DFT results

r²SCAN-D4//ωB97X-D3(BJ) predicts that gaseous AlF(NH2)2 (name: diamidofluoroaluminium) (remark: not checked against measurements; the ion is at best metastable) has an electron affinity E(optimized neutral) − E(optimized anion) of -0.04 eV and a vertical detachment energy (VDE) of the anion of 0.78 eV.

PBE0-D3(BJ)//ωB97X-D3(BJ) predicts that gaseous Mo(PMe3)2 (name: bis(trimethylphosphine)molybdenum) (remark: not checked against measurements; a ground state's spin is unsure; more diffuse functions might bind the anion more; the ion is at best metastable) has an electron affinity E(optimized neutral) − E(optimized anion) of 0.09 eV and a vertical detachment energy (VDE) of the anion of 0.24 eV.